Q: What does DFT (r2SCAN) give for K$_{2}$HgBrCl$_{3}$ (space group #8)?
A: The mean distance from Cl to its nearest neighbour is 2.761 Å and the mean distance from Br to its nearest neighbour is 2.571 Å.

Task: estimate the DFT (r2SCAN) result for CaTlInCl$_{4}$ (calcium thallium indium chloride) (space group #8).
Answer: mean distance from Cl to its nearest neighbour 2.729 Å

Task: estimate the DFT-PBEsol result for AgPbBr$_{2}$Cl (space group #6).
Answer: mean distance from Cl to its nearest neighbour 2.664 Å

Task: estimate the DFT (r2SCAN) result for Cs$_{2}$SnBr$_{2}$Cl$_{2}$I$_{2}$ (space group #69).
Answer: mean distance from Cl to its nearest neighbour 2.481 Å

Q: What does DFT (r2SCAN) give for Cs$_{2}$ZrBrCl$_{5}$ (space group #8)?
A: The mean distance from Cl to its nearest neighbour is 2.476 Å and the mean distance from Br to its nearest neighbour is 2.653 Å.

Q: What does r2SCAN+rVV10 give for CaPb2Cl6 (space group C2/m)?
A: The mean distance from Cl to its nearest neighbour is 2.771 Å.

Task: estimate the r2SCAN+rVV10 result for W$_{2}$O$_{2}$Cl$_{3}$F$_{3}$ (space group #6).
Answer: mean distance from Cl to its nearest neighbour 2.278 Å

Q: What does DFT (r2SCAN) give for K2HfF4Cl2 (space group C2/m)?
A: The mean distance from Cl to its nearest neighbour is 2.502 Å.

Task: estimate the DFT (r2SCAN) result for RbAlBr$_{3}$Cl$_{3}$ (space group #1).
Answer: mean distance from Cl to its nearest neighbour 2.172 Å